Computed values

When an O atom (bonded to 1 In and 3 Zn; 3.65 Å from the defect) at an O vacancy (charge +2; the missing O was bonded to 1 In, 2 Ga and 1 Zn; nearest metals In at 2.2 Å, Zn at 2.4 Å, Ga at 2.5 Å, Ga at 2.8 Å and In at 3.1 Å) in amorphous InGaZnO4 quenched at 3 K/ps is calculated with HSE06 on r2SCAN geometries (remark: such values missed their lab check; a learned potential made the glass), the electric quadrupole coupling constant C_Q of the O-17 nucleus is 1.60 MHz. When CH2NH* → CH2* + NH* on the Sc/Si-terminated ScSi(010) surface (lattice parameters c < a < b) is calculated with rev-vdW-DF2 (remark: this method missed its lab check; the program warned about an electronic state), the activation barrier relative to the adsorbed reactant is 1.45 eV and the transition-state energy relative to the gas-phase reactant is -0.30 eV. We ran RPBE//rev-vdW-DF2 on the reaction CH3C(O)NCH2* → CH3C(O)NCH* + H* on Ni(111) (remark: not checked against measurements) and found that its reaction energy with each species adsorbed separately is 0.19 eV. When an N atom (bonded to 2 C and Si, and to Al of the surface; one of 2 alike) of intact adsorbed SiH(NMe2)3 on pristine α-Al2O3(0001) (at a coverage of 0.73/nm²) is calculated with PBEsol ΔSCF on r2SCAN+rVV10 geometries (remark: its lab check passed, but had no case like this), the N 1s BE (vs. E_vac of the adsorbate-free surface, one-point calibration to experiment) is 405.50 eV. We ran r²SCAN on As on Ta's site in Ta3N5 (space group Cmcm) (on the 8f site with 6 N neighbours at a mean 2.09 Å) and found that its nearest-neighbour distance dNN of As (neighbour: N), charge +4 is 1.74 Å, its As off-site displacement, q = +4 is 0.74 Å, its nearest-neighbour distance dNN of As (neighbour: N), charge 0 is 1.80 Å, its As off-site displacement, q = 0 is 0.17 Å, its nearest-neighbour distance dNN of As (neighbour: N), charge -2 is 1.88 Å and its As off-site displacement, q = -2 is 0.14 Å. When tetragonal (P42/nmc) HfO2 with uncompensated vacancies on 3.12% of the O sites (stress-free, Hf32O62 cell) is calculated with r²SCAN (remark: the same calculation in r2SCAN+rVV10 missed its lab check; functionals disagree widely), the mean static relative permittivity at constant strain is 95.3, the lowest principal static dielectric constant at constant strain is 18.2, the median principal value of the static relative permittivity tensor, constant strain is 117.7 and the maximum principal value of the clamped static dielectric tensor (constant strain) is 149.9. We ran RPBE on rescaled rev-vdW-DF2 geometries on Ag in place of one Ta atom 4.2 Å below the Si-terminated TaSi2(10-12) surface (remark: the same calculation in rev-vdW-DF2 missed its lab check on pure metals) and found that its reaction energy ΔE for host + Ag(s) → Ag-substituted host + Ta(s) is 3.70 eV. When the inclusion of four cubically stacked layers on (0001) in GaN (space group P63mc) (both faces together, repeated every 57 Å) is calculated with TASK on r2SCAN geometries (remark: not checked against measurements), the computed Eg without the fault is 3.110 eV.